Simulation summary

When lanthanum copper silicide (LaCu$_2$Si$_2$) (I4/mmm) is calculated with r²SCAN (remark: not checked against measurements), the fraction of the Fermi surface area on open sheets is 98 % and the closed hole pockets, proportion of FS area is 3 %.